crystal  space group  functional  refractive index at 589 nm (across c)  refractive index at 589 nm (along c)
nickel cobalt chromium sulfide NiCo3Cr8S16  R3m, #160  r²SCAN shifted to the HSE06 gap  3.67  3.77